First-principles data

Task: estimate the DFT-r2SCAN result for K2Mg3AgSb3 (P-6).
Answer: energy above competing phases 50 meV/atom and cohesive energy 2.48 eV/atom

Task: estimate the DFT-r2SCAN result for Cs4MgI6 (R-3c).
Answer: energy of formation -1.64 eV/atom

Task: estimate the DFT-r2SCAN result for HfZrN2 (R-3m).
Answer: energy of formation -1.92 eV/atom

Q: What does r²SCAN+rVV10 give for KMgBO3 (C2/m)?
A: The net moment is 0.00 μB/atom.

Task: estimate the r²SCAN+rVV10 result for AuSc2GeTe5 (P2/m).
Answer: density 6.01 g/cm³, energy above competing phases 98 meV/atom and cohesive energy 3.94 eV/atom

Task: estimate the DFT-r2SCAN result for barium antimonate (BaSb2O6) (P-31m).
Answer: density-of-states mass of the electrons 0.45 mₑ, electron mass in the lightest direction 0.40 mₑ, electron mass in the heaviest direction 0.61 mₑ, electrons' distance to the next band at their edge 2.82 eV, density-of-states mass of the holes 15.56 mₑ and hole mass in the lightest direction 3.22 mₑ

Task: estimate the r²SCAN+rVV10 result for Ba2BeP2 (Ibam).
Answer: volume 26.4 Å³/atom

Task: estimate the DFT-r2SCAN result for Ba7Mg26P7 (P4/mmm) (remark: the magnetic order is undecided).
Answer: largest atomic moment 0.65 μB, magnetisation 0.03 T and size of the spin polarisation at Fermi level 26 %